Crystal, Space group, System, Method, Remark, Result
Al3Ni2, "Immm, No. 71", -, PET-MAD-S 1.6 (machine-learned potential), -, lowest optical phonon at the zone centre (negative if imaginary) 98.11 cm⁻¹
MgCdZnSe3, P1, -, vdW-DF2, -, formation energy -0.9 eV/atom
LaAg2Pt3, "Cmmm, No. 65", -, r²SCAN, -, density 13.29 g/cm³; mean distance to the nearest neighbour 2.771 Å; lattice constant a 5.413 Å; lattice constant b 9.511 Å; lattice constant c 4.561 Å; mean distance from the Ag site to its 8 nearest neighbours 2.763 Å
Al4P3As, I-42m, -, GGA-PBEsol, -, formation energy -0.5 eV/atom
Ta2NbVS8, Pmm2, -, rVV10, -, formation energy -1.1 eV/atom
KAgCdSeS, "P-1, No. 2", -, PET-MAD-S 1.6+D3(BJ) (machine-learned potential), -, bulk modulus 22 GPa
Hf2FePd9, "P-3m1, No. 164", -, HSE, not the ground state, formation energy -0.8 eV/atom
Ba4SnSiSe8, "Pm, No. 6", on the lattice of Ba4SnSiS8, HISS, -, theoretical band gap 2.7 eV